DFT (PBEsol) gives Va_Te^0 (site 3 of 3) in Ba2CdTe3 [Pnma] (48-site supercell) a calculated widest gap near the Fermi level of 1.099 eV and a calculated gap between filled and empty levels of 1.099 eV.
hybrid DFT (HSE06) gives Bi_Si in ZnTiSiO5 [Cc] (1 out of 4) a substitution energy of 8.07 eV.
DFT (PBEsol) gives Y6Zn3Si2Ge [C2/m] a density of states within about 0.4 eV of the Fermi level of 0.517 states/eV per atom, a highest zone-centre vibration of the computed cell of 282.1 cm⁻¹ and an energy of mixing from Y2ZnSi and Y2ZnGe in the P4/mmm structure of 0.118 meV/atom.
DFT (r2SCAN) gives Tl_In in TaRu2In [P4/mmm] (1 out of 8) a substitution energy of 1.32 eV.
DFT (r2SCAN) gives Ta4N3 [Fmmm] a density of states within about 0.4 eV of the Fermi level of 0.303 states/eV per atom.
DFT (r2SCAN) gives Mg4ScSe5 [I4/mmm] a density of states within about 0.4 eV of the Fermi level of 0.229 states/eV per atom.
DFT (LDA) gives Ta2MoSi2C5 [P3m1] a density of states within about 0.4 eV of the Fermi level of 0.438 states/eV per atom.
DFT (LDA) gives Va_Ge^0 in Y6Ge2SbSe3 [P-1] (supercell size: 36 atoms, reference: pure elements) (remark: doubtful: it includes the strain energy of another functional's geometry) a defect formation energy of 2.89 eV.
PBEsol+SOC predicts that FePd2Cu [I4/mmm] has a net moment of 0.94 μB per atom.
B1WC predicts that Va_Ag^0 in Rb2AgAuH6 [I4/mmm] (40-site supercell) has a calculated widest gap near the Fermi level of 1.645 eV, a calculated gap between filled and empty levels of 0.000 eV, a net spin moment of the cell of 1 μB and a largest spin moment on one atom of 0.127 μB.
r2SCAN+SOC predicts that Hf_Ti in ScTi2Al4 [I4/mmm] (1 out of 8) has a density of states within about 0.4 eV of the Fermi level of 0.809 states/eV per atom.
DFT (r2SCAN) predicts that Va_Ru^0 (site 2 of 2) in Zr2Ru3PdSi3 [Amm2] (supercell size: 36 atoms, reference: pure elements) has a defect formation energy of 1.51 eV.